Simulation summary

Crystal, Symmetry, Method, Remark, ΔE_mix vs. P4/mmm Sc₃CoNi₂ and P4/mmm Sc₃CoPt₂ [meV/atom]
PtNiCoSc₃, I4/mmm, rev-vdW-DF2, doubtful: it includes the strain energy of another functional's geometry, -10.48